Compound	Space group	Theory	Remark	Enthalpy of mixing ΔH<sub>mix</sub> with respect to pure I41/amd tin and I41/amd germanium [meV per atom]
ordered Sn<sub>0.375</sub>Ge<sub>0.625</sub>	I-42m	HISS	doubtful: the cell and its end members may not have kept one structure	37.80
ordered Sn<sub>0.875</sub>Ge<sub>0.125</sub>	I-42m	DFT-LDA	doubtful: it includes the strain energy of another functional's geometry	12.70